First-principles data

## YSO (Cmce), (110) surface, 7.7 Å film
HISS+SOC results
theoretical E$_{gap}$: 3.54 eV

## rhombohedral PbAt$_2$ (R-3m, no. 166)
DFT (LDA) results
theoretical E$_{gap}$: 1.46 eV

## VGeO4 (I41md)
hybrid DFT (HSE06) results
theoretical E$_{gap}$: 2.76 eV

## rhombohedral CoW (R-3m, no. 166), (10-10) face, 3.9 Å film
PBEsol+DMFT results
theoretical E$_{gap}$: 0.00 eV

## KHSeO3 (P-1)
HISS results
theoretical E$_{gap}$: 6.55 eV

## trigonal InCuPd$_2$ (P3m1, no. 156), (11-20) face, 8.7 Å film
HISS results
theoretical E$_{gap}$: 0.00 eV

## Pb6Se5Te (C2/m)
hybrid DFT (HSE06) results
theoretical E$_{gap}$: 0.87 eV

## MgTaGe, (001) film, about 14 Å thick (on the ordered crystal's own axes)
DFT (r2SCAN) results
theoretical E$_{gap}$: 0.00 eV